Calculated properties

Within LDA, the (1 0 0) PbClI surface in No. 129 (9.5 Å film) is found to have an electron affinity χ of 4.16 eV.